At the G0W0@ωB97X-D3(BJ)//ωB97X-D3(BJ) level, gaseous GaF3(OMe2) (name: (dimethyl ether)trifluorogallium) (remark: not checked against measurements) shows a vertical ionization energy from occupied level 2 (counted from the HOMO, degenerate levels as one) of 14.0 eV, a vertical ionization energy from occupied level 3 (counted from the HOMO, degenerate levels as one) of 14.8 eV, a vertical ionization energy from occupied level 4 (counted from the HOMO, degenerate levels as one) of 15.2 eV, a vertical ionization energy from occupied level 5 (counted from the HOMO, degenerate levels as one) of 15.4 eV, a vertical ionization energy from occupied level 6 (counted from the HOMO, degenerate levels as one) of 15.9 eV and a vertical ionization energy from occupied level 7 (counted from the HOMO, degenerate levels as one) of 16.7 eV.
According to G0W0@ωB97X-D3(BJ)//ωB97X-D3(BJ), gaseous Zn(OtBu)2 (name: bis(tert-butoxo)zinc) (remark: not checked against measurements) has a vertical ionization energy from occupied level 2 (counted from the HOMO, degenerate levels as one) of 10.1 eV, a vertical ionization energy from occupied level 3 (counted from the HOMO, degenerate levels as one) of 10.5 eV, a vertical ionization energy from occupied level 4 (counted from the HOMO, degenerate levels as one) of 12.4 eV, a vertical ionization energy from occupied level 5 (counted from the HOMO, degenerate levels as one) of 12.9 eV, a vertical ionization energy from occupied level 6 (counted from the HOMO, degenerate levels as one) of 13.0 eV and a vertical ionization energy from occupied level 7 (counted from the HOMO, degenerate levels as one) of 13.2 eV.
At the G0W0@ωB97X-D3(BJ)//ωB97X-D3(BJ) level, gaseous ZnMe(StBu) (name: (tert-butanethiolato)(methyl)zinc) (remark: not checked against measurements) shows a vertical ionization energy from occupied level 2 (counted from the HOMO, degenerate levels as one) of 9.5 eV, a vertical ionization energy from occupied level 3 (counted from the HOMO, degenerate levels as one) of 10.8 eV, a vertical ionization energy from occupied level 4 (counted from the HOMO, degenerate levels as one) of 11.5 eV, a vertical ionization energy from occupied level 5 (counted from the HOMO, degenerate levels as one) of 12.2 eV, a vertical ionization energy from occupied level 6 (counted from the HOMO, degenerate levels as one) of 13.3 eV and a vertical ionization energy from occupied level 7 (counted from the HOMO, degenerate levels as one) of 13.7 eV.
At the G0W0@ωB97X-D3(BJ)//ωB97X-D3(BJ) level, gaseous Mg(EtCp)2 (name: bis(ethylcyclopentadienyl)magnesium) (remark: not checked against measurements) shows a vertical ionization energy from occupied level 2 (counted from the HOMO, degenerate levels as one) of 8.7 eV, a vertical ionization energy from occupied level 3 (counted from the HOMO, degenerate levels as one) of 8.8 eV, a vertical ionization energy from occupied level 4 (counted from the HOMO, degenerate levels as one) of 12.1 eV, a vertical ionization energy from occupied level 5 (counted from the HOMO, degenerate levels as one) of 12.4 eV, a vertical ionization energy from occupied level 6 (counted from the HOMO, degenerate levels as one) of 12.8 eV and a vertical ionization energy from occupied level 7 (counted from the HOMO, degenerate levels as one) of 12.9 eV.